Calculated properties

According to r2SCAN, the Mössbauer hyperfine parameters of 189Os in actinium aluminum osmium oxide (AcAlOsO$_{6}$) (P312, no. 149) has a quadrupole coupling (Os) of -17.25 mm/s, a field gradient Vzz (Os) of -24.2 ×10²¹ V/m² and a field gradient's asymmetry (Os) of 0.20.
According to r2SCAN+rVV10, the Mössbauer hyperfine parameters of 189Os in C$_{9}$H$_{6}$O$_{3}$OsTe (P2$_{1}$/c, no. 14) has a quadrupole coupling (Os) of -24.58 mm/s, a field gradient Vzz (Os) of -34.5 ×10²¹ V/m² and a field gradient's asymmetry (Os) of 0.03.
According to r2SCAN, the 189Os Mössbauer spectrum of Ba2CuOsO6 (I4/mmm) has a quadrupole coupling (Os) of -6.23 mm/s, a field gradient Vzz (Os) of -8.74 ×10²¹ V/m² and a field gradient's asymmetry (Os) of 0.00.
At the r2SCAN level, the 189Os Mössbauer spectrum of Sr2AmOsO6 (P21/c) shows a quadrupole coupling (Os) of -4.09 mm/s, a field gradient Vzz (Os) of -5.74 ×10²¹ V/m² and a field gradient's asymmetry (Os) of 0.71.
At the r2SCAN level, the Mössbauer hyperfine parameters of 189Os in orthorhombic osmium diboride shows a quadrupole coupling (Os) of -6.48 mm/s, a field gradient Vzz (Os) of -9.10 ×10²¹ V/m² and a field gradient's asymmetry (Os) of 0.94.
According to r2SCAN, the Mössbauer hyperfine parameters of 189Os in iron protactinium osmium oxide (FePaOsO$_{6}$) (C2/c, no. 15) has a quadrupole coupling (Os) of 4.49 mm/s, a field gradient Vzz (Os) of 6.31 ×10²¹ V/m² and a field gradient's asymmetry (Os) of 0.18.
According to r2SCAN, the 189Os Mössbauer spectrum of NaCa2OsO6 (P21/c) has a quadrupole coupling (Os) of 14.10 mm/s, a field gradient Vzz (Os) of 19.8 ×10²¹ V/m² and a field gradient's asymmetry (Os) of 0.32.
At the r2SCAN level, the Mössbauer hyperfine parameters of 189Os in double perovskite CuO$_{6}$OsSr$_{2}$ shows a quadrupole coupling (Os) of -7.73 mm/s, a field gradient Vzz (Os) of -10.9 ×10²¹ V/m² and a field gradient's asymmetry (Os) of 0.00.